DFT results

PBEsol on r2SCAN geometries gives Au on Ru's site in amorphous Ru46W28N26 (mean over sites) (remark: not checked against measurements; a learned potential made the glass; only 1 site gave a value; sites were chosen for an easy hop of the host's atom) a binding energy to a neighbouring Ru vacancy (positive if they attract) of 0.68 eV and a barrier to hop into a neighbouring Ru vacancy of 0.40 eV. RPBE on r2SCAN geometries gives Nb_Ru in a-Ru50Ti50 (site-averaged) (remark: not checked against measurements; a learned potential made the glass; sites were chosen for an easy hop of the host's atom) a binding energy to a neighbouring Ru vacancy (positive if they attract) of -0.20 eV. PBEsol on r2SCAN geometries gives Mg_Ru in a-Ru50Ti50 (site-averaged) (remark: not checked against measurements; a learned potential made the glass; sites were chosen for an easy hop of the host's atom) a binding energy to a neighbouring Ru vacancy (positive if they attract) of -0.12 eV. r2SCAN gives Ta_Ru in a-Ru72B28 (site-averaged) (remark: not checked against measurements; a learned potential made the glass; some hops differ from the host atom's; only 2 sites gave a value; sites were chosen for an easy hop of the host's atom) a binding energy to a neighbouring Ru vacancy (positive if they attract) of 0.22 eV. PBEsol on r2SCAN geometries gives Zr_Ru in a-Ru80P20 (site-averaged) (remark: not checked against measurements; a learned potential made the glass; only 2 sites gave a value; sites were chosen for an easy hop of the host's atom) a binding energy to a neighbouring Ru vacancy (positive if they attract) of 0.32 eV. r2SCAN predicts that Ge on Ru's site in amorphous Ru46W28N26 (mean over sites) (remark: not checked against measurements; a learned potential made the glass; only 2 sites gave a value; sites were chosen for an easy hop of the host's atom) has a binding energy to a neighbouring Ru vacancy (positive if they attract) of 0.27 eV. PBEsol on r2SCAN geometries gives Au_Ru in a-Ru70Ta30 (site-averaged) (remark: not checked against measurements; a learned potential made the glass; only 2 sites gave a value; sites were chosen for an easy hop of the host's atom) a binding energy to a neighbouring Ru vacancy (positive if they attract) of 0.30 eV and a barrier to hop into a neighbouring Ru vacancy of 0.17 eV. r2SCAN predicts that P_Ru in a-Ru80P20 (site-averaged) (remark: not checked against measurements; a learned potential made the glass; some hops differ from the host atom's; sites were chosen for an easy hop of the host's atom) has a binding energy to a neighbouring Ru vacancy (positive if they attract) of 0.16 eV. PBEsol on r2SCAN geometries gives Re on Ru's site in amorphous Ru46W28N26 (mean over sites) (remark: not checked against measurements; a learned potential made the glass; only 2 sites gave a value; sites were chosen for an easy hop of the host's atom) a binding energy to a neighbouring Ru vacancy (positive if they attract) of -0.04 eV, a barrier to hop into a neighbouring Ru vacancy of 1.28 eV and an activation energy of the vacancy hop relative to Ru's own (barrier difference less binding) of 0.44 eV.